Computed values

Q: What does PBE give for Al3BP4 [P-43m] (remark: without LO-TO splitting)?
A: The highest zone-center phonon frequency is 563 cm⁻¹.

Task: estimate the PBEsol result for TiTaSi4 [Amm2] (+1% strain along [010], no Poisson relaxation).
Answer: density of states within about 0.2 eV of the Fermi level 0.442 states/eV per atom, energy relative to the unstrained cell 1.135 meV/atom and uniaxial stress, positive in tension 2.665 GPa

Q: What does PET-MAD-S 1.6 (machine-learned potential) give for Cs2CdHgCl6 [Fm-3m]?
A: The formation energy is -1.62 eV per atom.

Task: estimate the PBEsol result for CdMnTe2 [Cm] (biaxially strained by +0.75% in the (001) plane).
Answer: net magnetic moment 0.00 μB per atom

Q: What does LDA give for SnPtTe4 [P-3m1]?
A: The lowest optical phonon at the zone centre (negative if imaginary) is 39.29 cm⁻¹.

Task: estimate the PBEsol result for ordered In0.5Ga0.5P0.5Sb0.5 [Pmm2].
Answer: volume 26.8 Å³ per atom

Task: estimate the revTPSS result for BiAlO3 [R3m] (+2.4% biaxial strain in the (0001) plane).
Answer: volume 11.5 Å³ per atom

Task: estimate the PBE result for ZrTaSiGe [Pmm2] (at a pressure of 4 GPa).
Answer: volume 17.0 Å³ per atom